At the HSE06 level, the (11-20) surface of SrCrF6 (space group R-3m) (10.7 Å film) (remark: doubtful: this k-mesh is coarse for a metal) shows an electron affinity of 7.50 eV.

According to PBEsol, the (0 1 0) surface of NaPSe3 (space group C2/m) (15.3 Å film) has an electron affinity of 3.32 eV.

According to r2SCAN, the (1 1 0) surface of BeZnS2 (space group Pmn21) (9.7 Å film) has an electron affinity of 3.39 eV.

In experiments on CuGaSe2 (I-42d), the electron affinity is 4 eV. According to PBEsol, the (1 1 0) surface of chalcopyrite CGSe (4.0 Å film) has an electron affinity of 3.73 eV.

According to HISS+SOC, the (0 1 0) surface of Bi2InS4I (space group C2/m) (7.9 Å film) has an electron affinity of 4.25 eV.

At the HSE06+D3 level, a sheet of CdSn2I6 (space group C2/m) (2 layers) shows an electron affinity of 3.61 eV.

According to r²SCAN-L, the (1 0 0) surface of Li5CuO4 (space group P-1) (13.2 Å film) has an electron affinity of 3.17 eV.

At the PBEsol level, the (0 1 0) surface of Ga3AlSeTe5 (space group Cm) (4.1 Å film) shows an electron affinity of 3.97 eV.

According to HSE03, a nanosheet of Hf5SSe8Te (space group Cm) (1 layer) has an electron affinity of 4.84 eV.

At the BLYP+D3(BJ) level, the (11-20) surface of CaZnSbH (space group R3m) (8.6 Å film) shows an electron affinity of 2.47 eV.

According to HSE06, the (0 0 1) surface of cadmium metagermanate perovskite (space group Pnma) (10.5 Å film) has an electron affinity of 4.85 eV.

At the optB86b-vdW level, the (11-20) surface of Na3LaCl6 (space group R-3) (10.5 Å film) shows an electron affinity of 3.33 eV.